First-principles data

crystal  symmetry  method  result
Zn2MnO3  Cc  r²SCAN+U  elastic stiffness constant C11 201 GPa; elastic stiffness constant C12 118 GPa; elastic stiffness constant C13 100 GPa; elastic stiffness constant C22 201 GPa; elastic stiffness constant C23 101 GPa; elastic stiffness constant C33 209 GPa
C10H2Ag4O8  No. 14  r²SCAN+rVV10  elastic stiffness constant C44 21.8 GPa; elastic stiffness constant C55 33.3 GPa; elastic stiffness constant C66 7.9 GPa; elastic stiffness constant C15 46.6 GPa; elastic stiffness constant C25 20.9 GPa; elastic stiffness constant C35 29.3 GPa
AsLaPd  No. 194  DFT (r2SCAN)  elastic stiffness constant C11 183 GPa; elastic stiffness constant C12 96.6 GPa; elastic stiffness constant C13 56.6 GPa; elastic stiffness constant C33 131 GPa; elastic stiffness constant C44 37.1 GPa
Ge3Ho3Ru2  No. 63  DFT (r2SCAN)  elastic stiffness constant C11 202 GPa; elastic stiffness constant C12 90.4 GPa; elastic stiffness constant C13 64.8 GPa; elastic stiffness constant C22 170 GPa; elastic stiffness constant C23 63.2 GPa; elastic stiffness constant C33 212 GPa
Ba2SiTe4  No. 11  r²SCAN+rVV10  elastic stiffness constant C11 42.0 GPa; elastic stiffness constant C12 13.6 GPa; elastic stiffness constant C13 21.8 GPa; elastic stiffness constant C22 51.2 GPa; elastic stiffness constant C23 15.2 GPa; elastic stiffness constant C33 48.8 GPa
AuPd4Sc  No. 65  DFT (r2SCAN)  elastic stiffness constant C11 215 GPa; elastic stiffness constant C12 144 GPa; elastic stiffness constant C13 128 GPa; elastic stiffness constant C22 215 GPa; elastic stiffness constant C23 135 GPa; elastic stiffness constant C33 221 GPa
YInTeS  R3m  r²SCAN+rVV10  elastic stiffness constant C11 65.3 GPa; elastic stiffness constant C12 23.2 GPa; elastic stiffness constant C13 21.2 GPa; elastic stiffness constant C33 36.1 GPa; elastic stiffness constant C44 15.1 GPa; elastic stiffness constant C14 -1.3 GPa
FePPd5  No. 123  DFT (r2SCAN)  elastic stiffness constant C11 257 GPa; elastic stiffness constant C12 173 GPa; elastic stiffness constant C13 130 GPa; elastic stiffness constant C33 277 GPa; elastic stiffness constant C44 66.8 GPa; elastic stiffness constant C66 112 GPa
Fe2C2N3H3F5  No. 15  DFT (r2SCAN)  elastic stiffness constant C44 33.6 GPa; elastic stiffness constant C55 26.3 GPa; elastic stiffness constant C66 34.6 GPa; elastic stiffness constant C15 6.8 GPa; elastic stiffness constant C25 -0.1 GPa; elastic stiffness constant C35 -0.9 GPa
Al2Au4Ca  No. 139  DFT (r2SCAN)  elastic stiffness constant C11 169 GPa; elastic stiffness constant C12 113 GPa; elastic stiffness constant C13 64.4 GPa; elastic stiffness constant C33 210 GPa; elastic stiffness constant C44 19.6 GPa; elastic stiffness constant C66 25.6 GPa
Ge3La2Pd4Sb  No. 115  DFT (r2SCAN)  elastic stiffness constant C11 148 GPa; elastic stiffness constant C12 75.2 GPa; elastic stiffness constant C13 100 GPa; elastic stiffness constant C33 146 GPa; elastic stiffness constant C44 30.7 GPa; elastic stiffness constant C66 30.4 GPa
Ba2Ge3MgZn4  No. 115  DFT (r2SCAN)  elastic stiffness constant C11 97.8 GPa; elastic stiffness constant C12 29.3 GPa; elastic stiffness constant C13 37.2 GPa; elastic stiffness constant C33 85.3 GPa; elastic stiffness constant C44 42.0 GPa; elastic stiffness constant C66 39.4 GPa